Simulation summary

At the r2SCAN+rVV10//rev-vdW-DF2 level, *CH3CH2CH2CH2 → *CH3CH2CH2CH + *H on C54-TiSi2(111) (Si-terminated) (remark: the same calculation in rev-vdW-DF2 missed its lab check) shows an activation barrier relative to the adsorbed reactant of 0.93 eV. At the LDA on r2SCAN+rVV10 geometries level, the 180° domain boundary on (10-10) in wurtzite Al0.833Sc0.083B0.083N (IDB* boundary (zigzag), random-alloy model with 216 sites, one configuration only) (remark: not checked against measurements; the walls aren't all flat) shows a domain-wall energy of 263 mJ/m² and an average barrier to domain-wall displacement by one step with the wall constrained to stay planar of 478 mJ/m². At the HSE06 (partly with r2SCAN force constants) + T-matrix and Boltzmann transport level, phosphorus at the silicon position (P_Si) in beta-Si3N4 (charge state -1, off-site P (interstitial–vacancy-like), free-carrier scattering neglected, defect concentration 1×10²⁰ cm⁻³, 300 K, RTA) (remark: the same calculation in r2SCAN missed its lab check on dopants that give free carriers; the defect's scattering is probably a little low; this method makes the pure crystal's conductivity far too high) shows a frequency below which phonons carry 50% of the heat of 3.6 THz and a phonon MFP at 50% thermal conductivity accumulation of 370 nm. According to B2GP-PLYP-D3(BJ)//ωB97X-D3(BJ), the polar dissociation of an isolated OsO2F2 molecule to OsO2F⁺ and F⁻ by electron impact (remark: not checked against measurements) has a thermochemical threshold E_th(0 K) of 10.05 eV.